| compound | symmetry | case | functional | result |
|---|---|---|---|---|
| zinc-blende ZnS | F-43m | S on Zn's site, charge +1, Cs but nearly C2v symmetry, atom: the defect's S, with 2 S as neighbours | r²SCAN | highest single-atom vibrational wavenumber with all other atoms frozen 303 cm-1; single-atom vibrational frequency along the axis of intermediate stiffness with all other atoms frozen 271 cm-1; Einstein-oscillator wavenumber ν̃_E for one atom vibrating along its axis of smallest force constant in an otherwise rigid lattice 68 cm-1 |
| HfSiO4 | I41/amd | P on Si's site next to Ti on Hf's site, charge -2, C1 symmetry, atom: the defect's P, with 3 O and 1 Si as neighbours | PBEsol at r2SCAN's lattice | highest single-atom vibrational wavenumber with all other atoms frozen 656 cm-1 |
| wurtzite OZn | P6_3mc | Ag on the Zn site next to a Li interstitial, charge 0, Cs symmetry, atom: the defect's Li, with 3 O, 5 Zn and 1 Ag as neighbours | r²SCAN | highest single-atom vibrational wavenumber with all other atoms frozen 672 cm-1; single-atom vibrational frequency along the axis of intermediate stiffness with all other atoms frozen 477 cm-1; Einstein-oscillator wavenumber ν̃_E for one atom vibrating along its axis of smallest force constant in an otherwise rigid lattice 349 cm-1 |
| cubic InP | F-43m | N on the P site next to Si on the In site, charge +1, C3v symmetry, atom: the defect's Si, with 1 N and 3 P as neighbours | r²SCAN | highest single-atom vibrational wavenumber with all other atoms frozen 417 cm-1; single-atom vibrational frequency along the axis of intermediate stiffness with all other atoms frozen 328 cm-1; Einstein-oscillator wavenumber ν̃_E for one atom vibrating along its axis of smallest force constant in an otherwise rigid lattice 328 cm-1 |
| quartz (O2Si) | P3_221 | C on the Si site next to a Cu interstitial, charge 0, C1 symmetry, atom: the defect's C, with 2 O and 1 Cu as neighbours | r²SCAN | highest single-atom vibrational wavenumber with all other atoms frozen 1134 cm-1; single-atom vibrational frequency along the axis of intermediate stiffness with all other atoms frozen 1093 cm-1; Einstein-oscillator wavenumber ν̃_E for one atom vibrating along its axis of smallest force constant in an otherwise rigid lattice 359 cm-1 |
| alpha-Al2O3 | R-3c | Na on Al's site, charge -2, C3 symmetry, atom: the defect's Na, with 6 O as neighbours | PBEsol at r2SCAN's lattice | highest single-atom vibrational wavenumber with all other atoms frozen 418 cm-1 |
| zinc-blende GaP | F-43m | N on the P site next to O on the P site, charge 0, Cs symmetry, atom: the defect's N, with 4 Ga as neighbours | r²SCAN | highest single-atom vibrational wavenumber with all other atoms frozen 486 cm-1; single-atom vibrational frequency along the axis of intermediate stiffness with all other atoms frozen 469 cm-1; Einstein-oscillator wavenumber ν̃_E for one atom vibrating along its axis of smallest force constant in an otherwise rigid lattice 438 cm-1 |
| cubic BN | - | Be on the B site next to Si on the B site, charge 0, Cs symmetry, atom: the defect's Be, with 4 N as neighbours | RPBE at r2SCAN's lattice | highest single-atom vibrational wavenumber with all other atoms frozen 885 cm-1 |
| 4H-SiC | P63mc | Si on C's site next to vanadium (V, which isn't a vacancy) on Si's site, 4H polytype, charge -1, C3v symmetry, atom: the defect's Si, with 3 Si and 1 V as neighbours | r²SCAN | highest single-atom vibrational wavenumber with all other atoms frozen 479 cm-1; single-atom vibrational frequency along the axis of intermediate stiffness with all other atoms frozen 474 cm-1; Einstein-oscillator wavenumber ν̃_E for one atom vibrating along its axis of smallest force constant in an otherwise rigid lattice 473 cm-1 |
| wurtzite AlN | - | B on the Al site next to a N interstitial, charge -1, Cs symmetry, atom: the defect's B, with 4 N as neighbours | r²SCAN | highest single-atom vibrational wavenumber with all other atoms frozen 916 cm-1; single-atom vibrational frequency along the axis of intermediate stiffness with all other atoms frozen 640 cm-1; Einstein-oscillator wavenumber ν̃_E for one atom vibrating along its axis of smallest force constant in an otherwise rigid lattice 547 cm-1 |
| cubic In2O3 | - | Li on the In site, charge 0, C2 symmetry, atom: the defect's Li, with 6 O as neighbours | r²SCAN | highest single-atom vibrational wavenumber with all other atoms frozen 387 cm-1; single-atom vibrational frequency along the axis of intermediate stiffness with all other atoms frozen 335 cm-1; Einstein-oscillator wavenumber ν̃_E for one atom vibrating along its axis of smallest force constant in an otherwise rigid lattice 239 cm-1 |
| zinc-blende SeZn | F-43m | Al on the Zn site next to Li on the Zn site, charge 0, Cs symmetry, atom: the defect's Al, with 4 Se as neighbours | r²SCAN | highest single-atom vibrational wavenumber with all other atoms frozen 341 cm-1; single-atom vibrational frequency along the axis of intermediate stiffness with all other atoms frozen 318 cm-1; Einstein-oscillator wavenumber ν̃_E for one atom vibrating along its axis of smallest force constant in an otherwise rigid lattice 315 cm-1 |
| ferroelectric orthorhombic HfO2 | - | Al on the Hf site next to a H interstitial, charge 0, C1 symmetry, atom: the defect's H, with 1 O and 1 Hf as neighbours | r²SCAN | highest single-atom vibrational wavenumber with all other atoms frozen 3358 cm-1; single-atom vibrational frequency along the axis of intermediate stiffness with all other atoms frozen 1076 cm-1; Einstein-oscillator wavenumber ν̃_E for one atom vibrating along its axis of smallest force constant in an otherwise rigid lattice 608 cm-1 |
| baddeleyite (O2Zr) | - | C on the O site next to Nb on the Zr site, charge -2, at a 4-fold site of O, C1 symmetry, atom: the defect's C, with 1 Nb, 3 Zr and 2 O as neighbours | PBEsol at r2SCAN's lattice | highest single-atom vibrational wavenumber with all other atoms frozen 725 cm-1 |
| Si-I | - | substitutional S dopant next to a Ni interstitial, charge +2, C1 symmetry, atom: the defect's S, with 1 Ni and 4 Si as neighbours | HSE06 at r2SCAN's lattice | ω_E (stiffest axis, all other atoms clamped, 64-site cell, 1 k-point) 339 cm-1 |